Calculated properties

| Crystal | Symmetry | Theory | Result |
|---|---|---|---|
| Co3Al | Fm-3m, no. 225 | r2SCAN meta-GGA | Co 3d partial density of states at the Fermi level per eV per Co atom 0.81; Al 3p partial density of states at the Fermi level per eV per Al atom 0.23 |
| MoNiIr2 | Pmmn, no. 59 | r2SCAN meta-GGA | absorption cross section per unit volume of a small sphere in water from 400 to 700 nm 6.1 μm²/μm³; absorption cross section per unit volume of a small sphere in water from 700 to 1350 nm 2.7 μm²/μm³ |
| K2TlUBr6 | C2/m, no. 12 | HSE06 hybrid DFT | size of the largest magnetic moment inside any uranium atomic sphere 2.78 μ_B |
| BaIrAl | Pnma | r2SCAN meta-GGA | optical reflectivity R at 450 nm 48 %; optical reflectivity R at 550 nm 52 %; optical reflectivity R at 633 nm 52 %; optical reflectivity R at 650 nm 51 % |